Calculated properties

- Hf4PdCd (C2/m), (100) surface, 11.8 Å film: DFT-r2SCAN electron work function 3.99 eV
- Al8P3As2Sb3 (Pm): vdW-DF-C09 (remark: doubtful: it includes the strain energy of another functional's geometry) E_form -0.35 eV per atom
- TiVO4 (P-421m): DFT-PBEsol a 4.561 Å, lattice constant c 5.771 Å
- Sb4S3Te3 (C2/m), 2D sheet, 2 ML: r2SCAN+D3(BJ) CBM depth below vacuum 4.57 eV
- In2AlSc3N6 (C2/m): MACE-MPA-0 (machine-learned potential) polycrystalline shear modulus in the Voigt-Reuss-Hill approximation 114.8 GPa, modulus of elasticity (Hill average) 285.4 GPa, highest Γ-point phonon frequency of the simulation cell 593.1 cm-1, alloy formation enthalpy from the C2/m parent compounds ScInN2 and ScAlN2 21.23 meV/atom, Poisson's ratio from the Hill-averaged bulk and shear moduli 0.243, longitudinal wave velocity of the polycrystalline aggregate 7.671 km/s
- scandium orthoaluminate (R3c): MACE-MPA-0 (machine-learned potential) polycrystalline shear modulus in the Voigt-Reuss-Hill approximation 102.8 GPa, modulus of elasticity (Hill average) 259.0 GPa, stiffness matrix element C11 367.6 GPa, stiffness matrix element C12 159.9 GPa, stiffness matrix element C13 91.52 GPa, stiffness matrix element C33 249.0 GPa; vs experiment: ScAlO3 (perovskite, Pnma): shear modulus = 140 GPa (isotropic aggregate value)
- SnF4 (I4/mmm), sheet, 4 layers: HSE06@PBE CBM depth below vacuum 6.78 eV
- PbGeBr2I2 (P2/m): GLLB-SC (remark: doubtful) harmonic mean of the directional hole effective masses 0.580 mₑ
- Sn3In3Na2 (Pmmm): PET-OMat-S (machine-learned potential) volume per atom 26.6 Å3/atom
- CuAg3In4S8 (Pm): DFT-PBEsol volume per atom 23.1 Å3/atom
- HfZrN2(110) surface (P4/mmm), film thickness 6.8 Å: DFT-PBEsol electron work function 2.31 eV
- ZnHgCdTe3 (P3m1): Stillinger-Weber (force field) bulk modulus B 46 GPa
- hcp cadmium metal (P6_3/mmc): DFT-r2SCAN average DOS within approximately ±0.4 eV of the Fermi level 0.244 states/eV per atom
- TiW2CN2 (P-6m2), Mo substituting for W, 1 in 8: PET-OMat-S (machine-learned potential) substitutional energy -0.10 eV
- Al2Ru2LaB (P4/mmm), Ru-site Mn (Mn(Ru)), 1 out of 8: rev-vdW-DF2 average DOS within approximately ±0.4 eV of the Fermi level 0.486 states/eV per atom, cell spin magnetic moment 0.003 Bohr magnetons, largest atomic spin magnetic moment 0.005 Bohr magnetons
- rhombohedral tungsten disulphide, 2D sheet, 2 ML: r2SCAN+rVV10 (remark: doubtful) CBM depth below vacuum 3.89 eV
- GaAlN2 (Pmc21), (010) surface, 16.3 Å film: DFT-PBE ionization potential 5.81 eV
- CsRbSnI6 (F-43m): DFT-PBE polycrystalline shear modulus in the Voigt-Reuss-Hill approximation 3.43 GPa, modulus of elasticity (Hill average) 8.92 GPa, highest Γ-point phonon frequency of the simulation cell 150.9 cm-1, Poisson's ratio from the Hill-averaged bulk and shear moduli 0.299
- CuGaSTe (R3m), (11-20) surface, 7.9 Å film: PBE+D3(BJ) CBM depth below vacuum 4.06 eV
- gamma-lithium metaaluminate(001) surface, film thickness 9.4 Å: DFT (LDA) ionization potential 6.63 eV
- L10 FeNi(110) surface, film thickness 5.2 Å: MEAM (force field) surface formation energy 2.09 J/m²
- TiTl2F6 (P-3m1): HSE03 theoretical lowest direct bandgap 4.673 eV
- TiHfSiGe (P1), neutral vacant Hf site (Vac(Hf)) (next to 3 Ge and 4 Si), 32-site supercell: DFT-PBE average DOS within approximately ±0.4 eV of the Fermi level 0.453 states/eV per atom
- Sb2SSeTe (R3m), sheet, 2 layers: PBE+D3(BJ) harmonic mean of the directional hole effective masses 0.355 mₑ
- Hf4CoIr3Sb4 (P-43m), Te substituting for Sb, 1 in 8: PET-OMAD-S (machine-learned potential) substitutional energy 0.72 eV
- monoclinic GaAlO3 (C2/m): DFT-PBEsol volume per atom 10.1 Å3/atom
- CuLiClBr(11-20) surface (P3m1), film thickness 7.8 Å: DFT-PBEsol mean NN distance 2.296 Å, film thickness (nucleus to nucleus) 6.319 Å, closest atom–atom distance 2.220 Å
- Al2RuN3(010) surface (Pmmn), film thickness 6.2 Å: DFT-PBEsol average DOS within approximately ±0.2 eV of the Fermi level 0.564 states/eV per atom
- Y4O4TeSe (Cmmm): DFT-PBE theoretical density 5.567 g/cc, mean NN distance 2.467 Å, a 5.501 Å, b lattice parameter 12.34 Å, lattice constant c 5.501 Å, mean interatomic distance between tellurium and its 22 nearest neighbouring atoms 3.648 Å
- Ni2CoMn (F-43m): MACE-MPA-0 (machine-learned potential) volume per atom 11.4 Å3/atom
- Sn2GeSi(001) surface (C2/m), 7.5 Å film with H-terminated surfaces: PBE+D3 CBM depth below vacuum 4.11 eV
- Al4GaAs5 (Imm2), neutral Ga self-interstitial (Ga(i)), 30-site supercell: DFT (LDA) greatest distance moved by any host atom 0.182 Å